{"formula": "AgBi2ClSe3", "sg": "P2_1/m, #11", "case": "(010)-oriented surface, 8.2 Å thick film", "xc": "PET-MAD-S 1.6 (machine-learned potential)", "surface energy [J/m2]": 0.33}
{"formula": "Ca2Ir2La3", "sg": "C2/m, #12", "case": "(110)-oriented surface, 7.5 Å thick film", "xc": "SevenNet-0 (machine-learned potential)", "surface energy [J/m2]": 0.61}
{"formula": "AsScSr", "sg": "P4/nmm, #129", "case": "(101)-oriented surface, 11.6 Å thick film", "xc": "DFT (LDA)", "remark": "doubtful: it includes the strain energy of another functional's geometry", "surface energy [J/m2]": 0.83}
{"formula": "FeMgPtRh", "sg": "F-43m, #216", "case": "(110)-oriented surface, 8.6 Å thick film", "xc": "HISS", "remark": "doubtful: it includes the strain energy of another functional's geometry", "surface energy [J/m2]": 1.71}
{"formula": "CuRh8", "sg": "I4/mmm, #139", "case": "(110)-oriented surface, 22.6 Å thick film", "xc": "r²SCAN+SOC", "remark": "doubtful: it includes the strain energy of another functional's geometry", "surface energy [J/m2]": 2.53}
{"formula": "V4In2CN", "sg": "P-3m1", "case": "(10-10) surface, 10.3 Å film", "xc": "DFT-PBEsol", "surface energy [J/m2]": 2.42}
{"formula": "Pd4Te", "sg": "Fdd2, #43", "case": "(010)-oriented surface, 6.6 Å thick film", "xc": "DFT-r2SCAN", "remark": "doubtful: it includes the strain energy of another functional's geometry", "surface energy [J/m2]": 1.05}
{"formula": "AuMgPdY", "sg": "F-43m, #216", "case": "(110)-oriented surface, 9.6 Å thick film", "xc": "DFT-PBEsol", "surface energy [J/m2]": 1.09}
{"formula": "PtRh2", "sg": "I4/mmm, #139", "case": "(100)-oriented surface, 4.1 Å thick film", "xc": "r²SCAN+SOC", "remark": "doubtful: it includes the strain energy of another functional's geometry", "surface energy [J/m2]": 2.42}
{"formula": "CaSe6Sn4", "sg": "Cmm2, #35", "case": "(010)-oriented surface, 8.8 Å thick film", "xc": "DFT-HSE06", "remark": "doubtful: it includes the strain energy of another functional's geometry", "surface energy [J/m2]": 0.16}
{"formula": "TiVAl2", "sg": "P4/mmm", "case": "(110) surface, 3.8 Å film", "xc": "DFT-PBEsol", "surface energy [J/m2]": 1.88}
{"formula": "MnCo3Ga2", "sg": "Cmmm", "case": "(010) surface, 5.9 Å film", "xc": "SevenNet-0 (machine-learned potential)", "surface energy [J/m2]": 1.31}
{"formula": "CoCrAs2", "sg": "Pmn21", "case": "(010) surface, 10.7 Å film", "xc": "DFT-r2SCAN", "remark": "doubtful: it includes the strain energy of another functional's geometry", "surface energy [J/m2]": 1.55}
{"formula": "InPdTi", "sg": "P6_3/mmc, #194", "case": "(10-10)-oriented surface, 16.0 Å thick film", "xc": "PET-OMAD-S (machine-learned potential)", "surface energy [J/m2]": 1.70}
{"formula": "CoRhTaZn", "sg": "F-43m, #216", "case": "(110)-oriented surface, 6.4 Å thick film", "xc": "optPBE-vdW", "remark": "doubtful: it includes the strain energy of another functional's geometry", "surface energy [J/m2]": 1.97}
{"formula": "Fe2PtAu", "sg": "P4/mmm", "case": "(110) surface, 7.6 Å film", "xc": "SevenNet-l3i5 (machine-learned potential)", "surface energy [J/m2]": 1.94}